- BAlNAs [Pmc21], on the lattice of BAlNP: PBEsol Debye characteristic temperature from elastic data 464.6 K